## layer of atomic O on the Mo/Si-terminated tetragonal MoSi2(110) surface, 9.3 × 10¹⁴ O atoms/cm²
RPBE on rescaled rev-vdW-DF2 geometries results
remark: the same calculation in rev-vdW-DF2 missed its lab check on pure metals
integral adsorption energy per O atom relative to gaseous H$_2$O − H$_2$, negative if exothermic: -0.39 eV

## vicinal Ir(211) surface covered by a layer of atomic O, 15.1 × 10¹⁴ O atoms/cm²
r2SCAN+rVV10 on rescaled rev-vdW-DF2 geometries results
remark: the same calculation in rev-vdW-DF2 missed its lab check on pure metals
integral adsorption energy per O atom relative to gaseous H$_2$O − H$_2$, negative if exothermic: 1.03 eV

## layer of atomic O on the Si-terminated C49-TiSi2(021) surface, axes a < c < b, 9.8 O atoms/nm²
BEEF-vdW on rescaled rev-vdW-DF2 geometries results
remark: the same calculation in rev-vdW-DF2 missed its lab check on pure metals; the real surface would probably be partly covered by its own adatoms; the layer reconstructs the surface, and other reconstructions may be lower
integral adsorption energy per O atom relative to gaseous H$_2$O − H$_2$, negative if exothermic: -1.20 eV